First-principles data

[DFT (r2SCAN)] MgAg4Al2 [R-3m, no. 166]: bare plasma frequency ωpl = 6.67 eV, r.m.s. Fermi speed = 10.9 ×10⁵ m/s, bulk resistivity × electron mean free path = 12.8 ×10⁻¹⁶ Ω m², smallest intraband plasma frequency = 5.93 eV, ħω_p (max) = 7.01 eV, ρλ product along the best axis = 12.0 ×10⁻¹⁶ Ω m²